Within DFT-HSE06, CaMg14TiO16 (P4/mmm, tetragonal) is found to have a theoretical energy gap of 1.64 eV.

Within DFT-r2SCAN, YSc2AlN (P4/mmm, tetragonal) is found to have a shear modulus of elasticity of 83.1 GPa, a Young's modulus E of 198 GPa, a Poisson ratio (ν) of 0.19, a mass density of 3.92 g/cc, a hydrostatic bulk modulus of 106 GPa and a universal anisotropy index A^U of 0.07.

Within DFT-HSE06, BeIn2Se4 (I-42m) is found to have a theoretical min. direct gap of 1.99 eV, a theoretical Eg (with SOC) of 1.84 eV and a theoretical minimum direct band gap with spin-orbit coupling of 1.84 eV.

Ac2ONI (I-4m2) was studied in r2SCAN+rVV10, where its hole eff. mass (ab plane) equals 1.1 mₑ.